First-principles data

At the r2SCAN+rVV10+SOC level, Tl2MgCaCl6 (R-3) shows a hole mass (harmonic mean over directions) of 1.813 m_e.
According to DFT (LDA), TiSi3C4 (Amm2) (remark: doubtful) has a hole mass (harmonic mean over directions) of 1.979 m_e.
At the BEEF-vdW level, ordered Ga2SeTe0.5S1.5 (P1) shows a hole mass (harmonic mean over directions) of 0.885 m_e and an energy of mixing from Ga2SeTe2 and Ga2SeS2 in the Imm2 structure of 20.84 meV/atom.
At the DFT-r2SCAN level, CdSb2 (Pna21) shows a hole mass (harmonic mean over directions) of 0.377 m_e, a shear modulus (Hill average) of 16.68 GPa, a Young's modulus (Hill average) of 43.63 GPa, a Poisson's ratio (Hill average) of 0.308 and a longitudinal speed of sound in a polycrystal of 3.313 km/s.
At the DFT-PBEsol level, Bi3AgO6 (P2/m) shows a hole mass (harmonic mean over directions) of 2.541 m_e, a shear modulus (Hill average) of 31.36 GPa, a Young's modulus (Hill average) of 84.03 GPa, a Poisson's ratio (Hill average) of 0.340 and a longitudinal speed of sound in a polycrystal of 3.755 km/s.
At the DFT-PBEsol level, Ca2PH (P-3m1) (remark: doubtful) shows a hole mass (harmonic mean over directions) of 0.977 m_e.
According to DFT-r2SCAN, SrSnV2O8 (P-3m1) (remark: doubtful) has a hole mass (harmonic mean over directions) of 1.979 m_e.
According to DFT-r2SCAN, Cs2KSc3Te6 (C2/m) has a hole mass (harmonic mean over directions) of 0.325 m_e.
At the DFT-PBEsol level, KGeF3 (P21/m) (remark: doubtful: two programs disagree under PBEsol) shows a hole mass (harmonic mean over directions) of 1.599 m_e.
At the DFT-r2SCAN level, Zn2BiSbO6 (R-3) shows a hole mass (harmonic mean over directions) of 1.240 m_e.
According to r2SCAN+rVV10, LiScCaS3 (C2/m) has a hole mass (harmonic mean over directions) of 0.634 m_e.
According to DFT-PBEsol, ordered Sr0.5Ca0.5S (R-3m) has a hole mass (harmonic mean over directions) of 0.486 m_e, a shear modulus (Hill average) of 37.63 GPa, a Young's modulus (Hill average) of 92.58 GPa, an elastic constant C11 of 103.9 GPa and an elastic constant C12 of 29.67 GPa.
According to r2SCAN+D3(BJ), Cu2HOCl (P4mm) (remark: doubtful) has a hole mass (harmonic mean over directions) of 3.309 m_e.
At the DFT-r2SCAN level, AlInCdTe4 (I-4) shows a hole mass (harmonic mean over directions) of 0.307 m_e.
At the r2SCAN+rVV10 level, SbAsS2F2 (Pmn21) shows a hole mass (harmonic mean over directions) of 0.988 m_e.
According to r2SCAN+D4, K2Cs2H3Br (Pmmm) (remark: doubtful) has a hole mass (harmonic mean over directions) of 2.089 m_e.
According to DFT-r2SCAN, NbK3O4 (Imm2) (remark: doubtful) has a hole mass (harmonic mean over directions) of 3.693 m_e.
At the DFT-r2SCAN level, VCu3Se3Te (R3m) shows a hole mass (harmonic mean over directions) of 0.520 m_e.
At the DFT-PBEsol level, Rb2SICl3Br2 (Fmm2) (remark: doubtful) shows a hole mass (harmonic mean over directions) of 1.004 m_e.
At the WC level, ZrAuAl (F-43m) shows a hole mass (harmonic mean over directions) of 0.250 m_e.
According to DFT-PBEsol, Na2GeTeO6 (R-3) has a hole mass (harmonic mean over directions) of 2.449 m_e, a shear modulus (Hill average) of 85.19 GPa, a Young's modulus (Hill average) of 215.5 GPa, an elastic constant C11 of 296.0 GPa and an elastic constant C12 of 98.77 GPa.
At the r2SCAN+D3(BJ)-ATM level, InSc3Sr2O8 (Cm) (remark: doubtful) shows a hole mass (harmonic mean over directions) of 1.493 m_e.
According to r2SCAN+rVV10, Pb3Sn2Se2Te3 (R3m) (remark: doubtful) has a hole mass (harmonic mean over directions) of 0.097 m_e.
At the MS-PBEl level, Al2Bi2SrO7 (R32) (remark: doubtful) shows a hole mass (harmonic mean over directions) of 4.759 m_e.
At the SOGGA11 level, Au2MgSiSe4 (Pmn21) (remark: doubtful) shows a hole mass (harmonic mean over directions) of 0.631 m_e.
At the r2SCAN+rVV10 level, Tl2CaO2 (R-3m) shows a hole mass (harmonic mean over directions) of 0.709 m_e.
At the AM05 level, ordered Sn0.4Ge0.6S0.4Te0.6 (Cm) (remark: doubtful) shows a hole mass (harmonic mean over directions) of 0.249 m_e.
At the LMBJ level, PbSi5 (C2/m) shows a hole mass (harmonic mean over directions) of 0.188 m_e.
At the DFT (LDA) level, SeAs2O6F2 (P-3) shows a hole mass (harmonic mean over directions) of 2.751 m_e.
At the DFT (LDA) level, NaScTiPbO6 (R3) (remark: doubtful) shows a hole mass (harmonic mean over directions) of 3.519 m_e.
At the DFT-r2SCAN level, AuAgCa2O4 (C2/m) (remark: doubtful) shows a hole mass (harmonic mean over directions) of 0.820 m_e.
According to DFT-PBEsol, MgBeZn2S4 (P3m1) has a hole mass (harmonic mean over directions) of 0.569 m_e, a shear modulus (Hill average) of 30.04 GPa, a Young's modulus (Hill average) of 79.46 GPa, an elastic constant C11 of 114.8 GPa and an elastic constant C12 of 54.42 GPa.